{"formula": "WCu₂Co", "sg": "#166", "xc": "r2SCAN", "D(E) averaged from about 0.2 eV below to about 0.2 eV above EF [states/eV per atom]": 0.655, "⟨vF⟩ [10⁵ m/s]": 4.560, "spin polarization around the Fermi energy [%]": -17.17, "highest spin moment of any atom [μB]": 1.958}
{"formula": "GeSc2S4", "sg": "Cmme", "xc": "r2SCAN", "average volume per atom [A^3/atom]": 21}